{"compound": "Mg4IrAuIn2", "space_group": "P-6m2", "method": "GGA-PBEsol", "average volume per atom [Å³/atom]": 19.8}
{"compound": "ilmenite cadmium metastannate", "space_group": "R-3", "system": "-2% [11-20] uniaxial strain", "method": "HSE06", "computed minimum direct band gap [eV]": 2.893, "strain-induced change in total energy [meV atom⁻¹]": 2.902, "uniaxial stress (+ tensile, − compressive) [GPa]": -3.502, "measured": "unstrained CdSnO3 (ilmenite, R-3): band gap 3.07 eV"}
{"compound": "Tl2MnSnTe4", "space_group": "I-42m", "method": "r²SCAN", "compression modulus [GPa]": 23}
{"compound": "Sr6ZnAl", "space_group": "Pmmm", "method": "vdW-DF-cx", "density of states within about 0.4 eV of the Fermi energy [states/eV per atom]": 0.908}
{"compound": "Ga5NPAs3", "space_group": "P1", "system": "Cm chemical order, 37% hetero-pairs", "method": "GGA-PBEsol", "remark": "doubtful: it relaxed to a cell whose proportions differ from the given one's by over 8%", "total energy with respect to the Cm configuration with 42% unlike-atom pairs [meV atom⁻¹]": 4.382}
{"compound": "TaW3Cu2", "space_group": "Cmmm", "method": "optPBE-vdW", "density of states within about 0.2 eV of the Fermi energy [states/eV per atom]": 0.699}
{"compound": "C3H3BrN2O3", "space_group": "P21/m", "system": "(001) in-plane biaxial strain of +0.5%", "method": "HSE06+D3", "computed VBM–CBM gap [eV]": 4.32}
{"compound": "In6GaP4As3", "space_group": "R3m", "method": "PET-OMAD-S (machine-learned potential)", "modulus of rigidity (Hill average) [GPa]": 29.79, "modulus of elasticity (Hill average) [GPa]": 76.96, "stiffness matrix element C11 [GPa]": 107.6, "stiffness matrix element C12 [GPa]": 41.17, "stiffness matrix element C13 [GPa]": 35.00, "stiffness matrix element C33 [GPa]": 117.0}
{"compound": "Pt6CuSb", "space_group": "P4/mmm", "system": "P4/mmm chemical order, 33% hetero-pairs", "method": "GGA-PBEsol", "average volume per atom [Å³/atom]": 15.3}
{"compound": "LiAlTi2O6", "space_group": "Pmm2", "method": "GGA-PBEsol", "formation energy per atom [eV/atom]": -2.76}
{"compound": "C4H12F4O2Te2Pb2", "space_group": "P-1", "system": "at 4.5 GPa", "method": "r2SCAN+rVV10", "electron effective mass [m_e]": 0.75}
{"compound": "UAgCu4", "space_group": "F-43m", "method": "PBEsol+SOC", "remark": "not the ground state", "magnetic moment per atom [μB/atom]": 0.18}
{"compound": "V2CrCo9", "space_group": "P4/mmm", "method": "GGA-PBEsol", "softest optical mode frequency at q = 0 (negative if unstable) [cm-1]": 134.5}
{"compound": "Li2Ba2AsBi", "space_group": "P-6m2", "method": "GGA-PBEsol", "stiffness matrix element C13 [GPa]": 20.99, "stiffness matrix element C33 [GPa]": 47.90, "stiffness matrix element C44 [GPa]": 27.80, "isotropic Poisson ratio (VRH)": 0.204, "isotropic aggregate VP [km s⁻¹]": 3.519, "transverse sound velocity vt of the polycrystalline aggregate [km s⁻¹]": 2.146}
{"compound": "PtCuAl6", "space_group": "P4/mmm", "system": "at 12 GPa", "method": "PET-OMat-S (machine-learned potential)", "average volume per atom [Å³/atom]": 13.9}
{"compound": "NaLiLuSbS4", "space_group": "P2/m", "method": "r²SCAN", "formation energy per atom [eV/atom]": -1.43}